1. short-circuited metal-insulator-metal stack (metal: Pt(111), insulator: wurtzite Al0.67Sc0.33N(0001)), 8 cation planes thick, ordered alloy with zigzag chains of the rarer cation, fcc Pt strained to fit the film, abrupt single-domain model, with Nb in place of the metal of the electrode's first plane at its top interface, polarized toward the top interface, at the interface that the polarization points away from: r2SCAN+rVV10 (remark: not checked against measurements; an electrode reconstructed) N_contacts/A for Al(film)–Pt(electrode) 21.7 per nm², shortest Al(film)–Pt(electrode) distance 3.01 Å, average length of interfacial contacts between Al atoms of the film and Pt atoms of the electrode 3.04 Å